crystal  space group  system  method  remark  result
Al0.25Ga0.75N with SiO2 films on its polar faces  -  model's only O atom bonded to two Ga and one Si in the amorphous SiO2 in a stack  PBEsol on HSE06 geometries  atoms' shifts narrowly missed their lab check; one small model of the interface  oxygen 1s core-level binding-energy shift (initial state) from the average over the amorphous SiO2 interior 0.41 eV
bare Cu(111)  -  reaction [C4H9S]* + Ru(EtCp)2 → EtCp* + [C4H9S]Ru(EtCp) (Ru(EtCp)2 = bis(ethylcyclopentadienyl)ruthenium) at a full inhibitor layer of butanethiol (bound by BuSH → C4H9S* + ½ H2; 6.1 per nm²), less one molecule per cell,, 1.48 nm² cell  rev-vdW-DF2//r2SCAN+rVV10  not checked against measurements  energy of the separated products relative to the separated reactants 2.68 eV
adsorbed SiH3 layer on Sc/Si-terminated ScSi(010) (lattice constants c < a < b)  -  periodic surface cell of 1.16 square nanometres  r2SCAN+rVV10//rev-vdW-DF2  not checked against measurements  mean energy of formation per adsorbate from SiH4(g) and H2(g) at 0.9 per nm² -1.01 eV; mean energy of formation per adsorbate from SiH4(g) and H2(g) at 1.7 per nm² -0.94 eV; mean energy of formation per adsorbate from SiH4(g) and H2(g) at 2.6 per nm² -0.89 eV; mean energy of formation per adsorbate from SiH4(g) and H2(g) at 3.4 per nm² -0.86 eV; mean energy of formation per adsorbate from SiH4(g) and H2(g) at 4.3 per nm² -0.83 eV; mean energy of formation per adsorbate from SiH4(g) and H2(g) at 5.2 per nm² -0.77 eV
Ru(0001) slab with an ordered (2×2) overlayer of O adatoms in threefold hcp positions (¼ monolayer)  -  O atom (in C5O5W; bonded to C; one of 3 alike) of reacted W(CO)6 (split into C5O5W (on Ru) and CO (on Ru)), θ = 0.99 nm⁻²  PBEsol ΔSCF on r2SCAN+rVV10 geometries  its lab check passed, but had no case like this; other products may be lower  binding energy Eb of the oxygen 1s level with respect to the Fermi energy after calibration to one experimental line 532.41 eV
[Ni(C8H4O4)(H2O)5] in aqueous solution  -  octahedral, triplet, ligand bound by 1 carboxyl O; ligand, in any protonation state: phthalate  ωB97M-V/SMD//B3LYP-D4 with no outer waters  -  Wiberg bond index between Ni and the carboxyl O of the ligand 0.20; smallest Wiberg bond order among the Ni–OH2 bonds 0.15; WBI_max(Ni–OH₂) 0.17
wz-GaN:Be,Si with 12.5% Be and 12.5% Si as percentages of all cation sites  -  fully relaxed, single Ga36Be6Si6N48 SQS  hybrid DFT (HSE06)  not checked against measurements  thickness-mode electromechanical coupling coefficient kt² 0.6 %
bare W(110)  -  N atom (bonded to H, N and C, and to W of the surface) of intact adsorbed 1,2,4-triazole, coverage 0.88 per nm²  PBEsol ΔSCF on r2SCAN+rVV10 geometries  not checked against measurements  core-level N 1s binding-energy shift (relative to N bonded to H, C and N in gaseous triazole, after adding the adsorbate-free surface's work function) -2.13 eV
α-quartz SiO2  P3221  As on Si's site next to interstitial H, charge 0, C1 symmetry, local vibrational mode: the highest of 4, mainly a stretch of O-H  RPBE at r2SCAN's lattice  -  harmonic vibrational wavenumber 3480 cm^-1